{"formula": "substitutional Al on Ru sites at the RuAl(110)/TiN(111) interface (N-terminated TiN)", "case": "one antisite in an interface area of 1.64 nm², surface-cell ratio 13:21, relative rotation 11.3°, mismatch accommodated in TiN (1.7%, -1.2%)", "xc": "GGA-PBEsol", "remark": "the same calculation in r2SCAN missed its lab check; an idealized interface, with no sites tried inside the TiN", "per-antisite change in the ideal work of separation (Rice–Wang), TiN fracture surface, negative if embrittling [eV]": -0.68}